First-principles data

With DFT (r2SCAN), we obtain for FeIn8(PF6)7F6 in P1 a G of 4 GPa and a tensile modulus of 11 GPa.